## CoSi₂ (cobalt disilicide) (Fm3̄m), fluorite structure, [100] tension at a constant hydrostatic pressure of 4 GPa, other stress components relaxed, stress and strain relative to the hydrostatic state
DFT (PBEsol) results
remark: past the first instability in r2SCAN
true stress in tension at 45% strain: 43.2 GPa
true stress in tension at 47.5% strain: 44.0 GPa
true stress in tension at 50% strain: 44.5 GPa
true stress in tension at 52.5% strain: 45.0 GPa
true stress in tension at 55% strain: 45.2 GPa
true stress in tension at 57.5% strain: 45.3 GPa

## AlN (aluminum nitride) (P6₃mc), periodically ordered alloy containing 1 Sc_Al per 8 Al lattice sites, wurtzite-type, uncharged Al₇ScN₈ cell in space group P3m1, [0001] tensile loading with all other stresses relaxed to zero
DFT (PBEsol) results
true stress in tension at 15% strain: 35.5 GPa
true stress in tension at 16% strain: 35.5 GPa
true stress in tension at 17.5% strain: 35.0 GPa

## NiSi (nickel monosilicide) (Pnma), structure type MnP, lattice parameters b < a < c, [101] tensile test under uniaxial stress conditions
RPBE results
remark: not well converged with the k-mesh, so an early peak may not be real; past the peak, where the crystal may have given way
true stress in tension at 3.1% strain: 3.25 GPa

## GaN (gallium(III) nitride) (P6₃mc), periodically ordered alloy containing 1 Sc_Ga per 6 Ga lattice sites, wurtzite-type, uncharged Ga₅ScN₆ cell in space group P31m, [0001] tensile loading with all other stresses relaxed to zero
DFT (r2SCAN) results
true stress in tension at 13.9% strain: 29.8 GPa
true stress in tension at 14.5% strain: 29.7 GPa
true stress in tension at 15% strain: 29.3 GPa
true stress in tension at 15.3% strain: 29.2 GPa
true stress in tension at 15.6% strain: 28.8 GPa
true stress in tension at 16.2% strain: 25.7 GPa

## MoSi₂ (molybdenum disilicide) (I4/mmm), C11b, tension ∥ [100], all other σ_ij = 0
DFT (r2SCAN) results
remark: past the first instability in r2SCAN
true stress in tension at 15% strain: 39.3 GPa
true stress in tension at 16.4% strain: 40.5 GPa
true stress in tension at 17.5% strain: 39.7 GPa
true stress in tension at 18.1% strain: 39.0 GPa
true stress in tension at 18.8% strain: 37.1 GPa
true stress in tension at 20% strain: 33.2 GPa

## GaAs (gallium(III) arsenide) (F4̄3m), periodically ordered alloy containing 1 Sb_As per 4 As lattice sites, neutral Ga₄As₃Sb supercell, space group P4̄3m, uniaxial tension along [111], all other stress components relaxed
RPBE results
true stress in tension at 1% strain: 1.00 GPa
true stress in tension at 2.5% strain: 2.43 GPa
true stress in tension at 5% strain: 4.60 GPa
true stress in tension at 7.5% strain: 6.38 GPa
true stress in tension at 10% strain: 7.70 GPa
true stress in tension at 12.5% strain: 8.47 GPa

## Al (aluminum) (Fm3̄m), under uniaxial tension along [221], all other stress components relaxed
DFT (r2SCAN) results
true stress in tension at 15% strain: 7.15 GPa

## Ta (tantalum metal) (Im3̄m), under uniaxial strain perpendicular to (110), in-plane lattice parameters fixed
RPBE results
remark: past the first instability in r2SCAN
true stress in tension at 9% strain: 18.8 GPa
true stress in tension at 12% strain: 22.4 GPa
true stress in tension at 15% strain: 25.4 GPa
true stress in tension at 18% strain: 27.9 GPa
true stress in tension at 21% strain: 29.9 GPa
true stress in tension at 24% strain: 31.3 GPa

## Rh (Fm-3m), under a constant hydrostatic pressure of 8 GPa, in tension along [111], other stresses relaxed, stress and strain counted from the hydrostatic state
RPBE results
remark: past the first instability in r2SCAN
true stress in tension at 25% strain: 41.1 GPa
true stress in tension at 27.5% strain: 40.2 GPa

## RuAl (ruthenium aluminide) (Pm3̄m), stretched along [111] with all other stress components relaxed to a constant 2 GPa hydrostatic tension, stress and strain in excess of their hydrostatic values
RPBE results
remark: past the first instability in r2SCAN
true stress in tension at 30% strain: 19.4 GPa

## NbN (Fm-3m), in tension along [100], other stresses relaxed
DFT (PBEsol) results
remark: in r2SCAN the structure is unstable, or nearly so, even before it's strained
true stress in tension at 15% strain: 31.2 GPa

## TiAl (P4/mmm), L10 structure, in tension along [001], other stresses relaxed
DFT (r2SCAN) results
true stress in tension at 1% strain: 1.32 GPa
true stress in tension at 2.5% strain: 3.30 GPa
true stress in tension at 5% strain: 6.56 GPa
true stress in tension at 7.5% strain: 9.62 GPa
true stress in tension at 10% strain: 12.4 GPa
true stress in tension at 12.5% strain: 15.1 GPa

## MoP (molybdenum phosphide) (P6̄m2), WC-type, uniaxial tension along [101̄0], other stress components relaxed
DFT (r2SCAN) results
true stress in tension at 1% strain: 2.96 GPa
true stress in tension at 2.5% strain: 7.12 GPa
true stress in tension at 5% strain: 13.4 GPa
true stress in tension at 7.5% strain: 19.0 GPa
true stress in tension at 10% strain: 23.8 GPa
true stress in tension at 12.5% strain: 27.8 GPa

## CdTe (cadmium telluride) (F4̄3m), under uniaxial tension along [100], all other stress components relaxed
DFT (r2SCAN) results
remark: past the first instability in r2SCAN
true stress in tension at 47.5% strain: 12.4 GPa

## W (tungsten) (Im3̄m), stretched along [100] with all other stress components relaxed to a constant 2 GPa hydrostatic tension, stress and strain in excess of their hydrostatic values
DFT (r2SCAN) results
true stress in tension at 15% strain: 32.0 GPa
true stress in tension at 17.5% strain: 31.8 GPa
true stress in tension at 20% strain: 29.4 GPa

## TaN (tantalum mononitride) (Fm3̄m), under uniaxial tension along [110], all other stress components relaxed
DFT (PBEsol) results
remark: in r2SCAN the structure is unstable, or nearly so, even before it's strained
true stress in tension at 1% strain: 1.99 GPa
true stress in tension at 2.5% strain: 5.36 GPa
true stress in tension at 5% strain: 9.75 GPa
true stress in tension at 6.2% strain: 11.7 GPa
true stress in tension at 6.9% strain: 12.2 GPa
true stress in tension at 7.2% strain: 12.4 GPa

## InAs (indium(III) arsenide) (F4̄3m), under uniaxial tension along [110], all other stress components relaxed
DFT (PBEsol) results
true stress in tension at 1% strain: 0.70 GPa
true stress in tension at 2.5% strain: 1.72 GPa
true stress in tension at 5% strain: 3.26 GPa
true stress in tension at 7.5% strain: 4.61 GPa
true stress in tension at 10% strain: 5.77 GPa
true stress in tension at 12.5% strain: 6.72 GPa

## Mo (molybdenum) (Im3̄m), relaxed [100] tensile loading at a fixed hydrostatic pressure of 4 GPa, with the pressurized crystal as the stress and strain reference
RPBE results
true stress in tension at 12.5% strain: 28.5 GPa
true stress in tension at 13.8% strain: 28.1 GPa
true stress in tension at 15% strain: 26.8 GPa

## SiO₂ (silicon dioxide) (P3₁21), alpha-quartz form, loaded perpendicular to (112̄0), transverse cell dimensions held constant
DFT (PBEsol) results
remark: past the peak, where the crystal may have given way
true stress in tension at 31.5% strain: 36.1 GPa

## IrO₂ (iridium dioxide) (P4₂/mnm), rutile-type structure, in tension along [100], other stresses relaxed
DFT (PBEsol) results
true stress in tension at 30% strain: 51.2 GPa
true stress in tension at 32.5% strain: 50.7 GPa
true stress in tension at 35% strain: 48.4 GPa

## Si (silicon) (Fd3̄m), periodically ordered alloy containing 1 Be_Si per 16 Si lattice sites, neutral Si₁₅Be supercell, space group F4̄3m, uniaxial tension along [111], all other stress components relaxed
RPBE results
true stress in tension at 1% strain: 1.28 GPa
true stress in tension at 2.5% strain: 2.98 GPa
true stress in tension at 5% strain: 5.78 GPa
true stress in tension at 7.5% strain: 8.87 GPa
true stress in tension at 10% strain: 12.0 GPa
true stress in tension at 12.5% strain: 14.7 GPa

## BAs (F-43m), in tension along [110], other stresses relaxed
DFT (r2SCAN) results
true stress in tension at 1% strain: 3.08 GPa
true stress in tension at 2.5% strain: 7.37 GPa
true stress in tension at 5% strain: 13.6 GPa
true stress in tension at 7.5% strain: 18.8 GPa
true stress in tension at 10% strain: 23.1 GPa
true stress in tension at 12.5% strain: 26.5 GPa

## InP (F-43m), in tension along [111], other stresses relaxed
DFT (PBEsol) results
true stress in tension at 1% strain: 1.06 GPa
true stress in tension at 2.5% strain: 2.65 GPa
true stress in tension at 5% strain: 5.20 GPa
true stress in tension at 7.5% strain: 7.56 GPa
true stress in tension at 10% strain: 9.62 GPa
true stress in tension at 12.5% strain: 11.2 GPa

## NiAl (nickel monoaluminide) (Pm3̄m), under uniaxial strain perpendicular to (100), in-plane lattice parameters fixed
DFT (PBEsol) results
true stress in tension at 1.2% strain: 2.61 GPa
true stress in tension at 3% strain: 6.05 GPa
true stress in tension at 6% strain: 10.8 GPa
true stress in tension at 9% strain: 14.7 GPa
true stress in tension at 12% strain: 17.9 GPa
true stress in tension at 15% strain: 20.6 GPa